Simulation summary

Crystal & Symmetry & Case & Functional & Remark & Result \\
\hline
intermetallic HfZr$_3$ & Pmm2 & neutral Zr vacancy (VZr) (site 3 of 3), 32-atom host supercell & r²SCAN & - & mean outward shift of the defect site's first shell of neighbours -0.026 Å; largest shift of a host atom 0.057 Å \\
intermetallic HfRh$_6$Al$_5$ (010) & Cmmm & t$_{film}$ = 18.9 Å & SOGGA & doubtful: it includes the strain energy of another functional's geometry & surface energy 2.11 J/m2 \\
γ-CuI & F-43m & (110) surface, 6.3 Å film & r²SCAN & - & surface energy 0.10 J/m2 \\
intermetallic BaPt$_4$In$_6$ (001) & I$\bar{4}$2m & t$_{film}$ = 14.9 Å & optB88-vdW & - & work function 3.78 eV \\
HfSn$_2$GeO$_8$ & Cmmm & neutral Sn vacancy (VSn), 24-atom host supercell & PBEsol & - & net spin moment of the cell 4 μB; largest spin moment on one atom 0.748 μB \\
Cu2CdIn2Se5 & Cm & - & PBEsol & - & formation energy -0.43 eV/atom \\
Sc$_5$GeTe$_5$ (100) & C2/m & t$_{film}$ = 12.1 Å & r2SCAN+SOC & doubtful: it includes the strain energy of another functional's geometry & surface energy 0.95 J/m2 \\
Ca$_2$ScIn$_3$O$_8$ (calcium scandium indium oxide) & Cm & - & r²SCAN & - & formation energy -2.60 eV/atom \\
BaMgAl$_2$Si (barium magnesium aluminum silicide) & Imm2 & neutral Ba vacancy (VBa), 25 atoms per supercell, pure elements as reference & r²SCAN & - & formation energy 2.86 eV \\
UB2O6 & C2 & sheet, 3 layers & rVV10 & - & electron affinity 5.93 eV \\
Rb$_4$SSe (101) & P4/mmm & t$_{film}$ = 18.0 Å & r2SCAN+D3(BJ) & - & surface energy 0.23 J/m2 \\
BaCa2Mg2Sn2 & R-3m & Zn substituting for Mg, 1 in 8 & PBEsol & - & density of states within about 0.4 eV of the Fermi level 0.255 states/eV per atom \\